Computed values

When Sr2Cu5Al5 (space group Amm2) is calculated with r2SCAN, the net magnetic moment is 0.00 μB per atom.
When HfSe2S (space group P2_1/m) is calculated with r2SCAN+rVV10, the free path beyond which half of the heat is carried at 300 K by the Boltzmann equation in r2SCAN is 5.8 nm, the mean lattice thermal conductivity with one isotope of each element at 300 K by the Boltzmann equation in r2SCAN is 2.08 W/(m K), the share of the heat-carrying phonons' scattering that is by four-phonon collisions at 300 K by the Boltzmann equation in r2SCAN is 21.9 % and the lattice thermal conductivity in its best direction at 300 K by the Boltzmann equation in r2SCAN is 3.65 W/(m K).
When MnCo7 (space group I4/mmm) is calculated with r2SCAN, the shear modulus is 108 GPa and the Young's modulus is 272 GPa.
We ran HSE06 on Sc6TeO12 (space group R-3) and found that its theoretical least direct gap is 5.47 eV and its theoretical band gap with spin-orbit coupling is 5.47 eV.
When LiNb2O5 (space group P1) is calculated with HSE06, the volume is 11.5 Å³ per atom.
When the (111) surface of Fe3Ir (space group P4/mmm) is calculated with r2SCAN, the work function is 4.86 eV.
We ran r2SCAN+rVV10 on HfAs2 (hafnium diarsenide) (space group Pnma) and found that its highest plasma frequency of any direction is 1.88 eV.
We ran HSE06 on InAlN2 (space group Pmc21) and found that its theoretical band gap is 2.56 eV. In the lab, Al0.5In0.5N (alloy, wurtzite, P63mc) shows an optical gap of 2.56 eV (film, sputtered on sapphire, degenerate n-type 10^20-10^21 cm-3, Burstein-Moss shifted).
When BiIn4Se3 (space group I4/mmm) is calculated with Ziman's formula (on r2SCAN's electron-phonon coupling, with PBEsol's spin-orbit correction), the rise of the phonon-limited resistivity with temperature at 300 K in r2SCAN, with any correction for spin-orbit coupling is 0.341 % per K.
We ran r2SCAN on CaZnTeS (space group P3m1) and found that its bulk modulus is 38 GPa.
When Er2TeO6 (space group P4_2/mnm) is calculated with r2SCAN, the formation energy is -2.77 eV per atom.
When PbIr2O6 (space group P-31m) is calculated with r2SCAN, the bulk modulus is 95 GPa.
We ran r2SCAN on InGaTeO6 (space group P321) and found that its electronic permittivity is 3.99, its lowest optical vibration at Γ is 110 cm⁻¹ and its highest vibration at Γ, with the longitudinal shift is 776 cm⁻¹.
We ran optB86b-vdW on Li2TaN2F (space group P-3m1) and found that its formation energy is -1.81 eV per atom.
We ran r2SCAN on TiSn9O20 (space group C2/m) and found that its volume is 11.9 Å³ per atom.
When β-lithium gallate is calculated with HSE06, the theoretical least direct gap is 5.12 eV. Experimentally, LiGaO2 (Pna21) has a band gap of 5.6 eV (orthorhombic).
When Sc3ZrB8 (space group P6/mmm) is calculated with r2SCAN, the formation energy is -0.94 eV per atom.
When CuCrVS4 (space group Imma) is calculated with r2SCAN, the largest atomic moment is 2.74 μB, the magnetisation is 0.39 T, the size of the spin polarisation at Fermi level is 80 % and the lead of parallel spins over the best other order is 25 meV per magnetic atom.
When Sr4Zn3Ge (space group Pmm2) is calculated with r2SCAN, the density is 4.17 g/cm³, the energy above competing phases is 48 meV/atom, the cohesive energy is 2.27 eV/atom and the states at Fermi level is 0.63 per eV per atom.
We ran HSE06 on Ge2Te3 (space group Cc) and found that its theoretical least direct gap is 0.82 eV.
When Hg3CdTe4 (space group P-43m) is calculated with HSEsol, the net magnetic moment is 0.00 μB per atom.
When MgCd2Se3 (space group Imm2) is calculated with QSGW, the least direct gap by QSGW is 3.13 eV.
When FeTi2O5 (iron dititanate) (space group Cmcm) is calculated with r2SCAN+U with the gap of HSE06, with independent particles, the film's extinction coefficient k at 193 nm is 1.12 and the film's refractive index n at 193 nm is 2.18.
When the (110) surface of Ga (space group Fm-3m) is calculated with PBEsol, the work function is 4.10 eV. In the lab, Ga (Cmce) shows a work function of 4.32 eV (polycrystal, photoelectric effect).
When a (321) slab of A15 Mo3Pt is calculated with r2SCAN, the work function is 4.27 eV.
When Ta6Fe7 (space group R-3m) is calculated with r2SCAN, the density is 13.21 g/cm³, the energy above competing phases is -4 meV/atom, the cohesive energy is 6.28 eV/atom and the states at Fermi level is 0.78 per eV per atom.
When CsCu3S3 (space group Cmcm) is calculated with r2SCAN, the bulk modulus is 24 GPa.
When Nb2CdC (space group P63/mmc) is calculated with r2SCAN, the bulk modulus is 158 GPa.
We ran r2SCAN on Ti7Ni6 (space group R-3m) (remark: the magnetic order is undecided) and found that its net magnetic moment is 0.24 μB per atom.
When Sr3GeN3 (space group R-3) is calculated with Boltzmann equation in the hybrid HSE06, the share of the lattice thermal conductivity that is tunnelling between modes at 300 K by the Boltzmann equation in HSE06 is 5.18 %, the ratio of the best direction's lattice thermal conductivity to the worst's at 300 K by the Boltzmann equation in HSE06 is 1.14, the lattice thermal conductivity in HSE06 at 300 K in the worst direction is 4.29 W/(m K), the mean width of the phonons, as a share of their frequency, at 300 K by the Boltzmann equation in HSE06 is 2.05 % and the mean lattice thermal conductivity at 300 K by the Boltzmann equation in HSE06 is 4.69 W/(m K).
We ran r2SCAN+D4 on AlSiTe (space group R-3m) and found that its net magnetic moment is 0.00 μB per atom.
When Rb2Zn5Sb4 (space group Cmcm) is calculated with r2SCAN+rVV10, from the Fermi surface, the mean plasma frequency is 0.57 eV.